{"formula": "Zr2TiS6", "sg": "P-31m, #162", "xc": "PBEsol+SOC", "remark": "doubtful", "CBM effective mass [m₀]": 0.63}
{"formula": "Ba5Hf4O13", "sg": "I4/mmm", "case": "+1% uniaxial strain along [001]", "xc": "PBEsol", "CBM effective mass [m₀]": 0.49}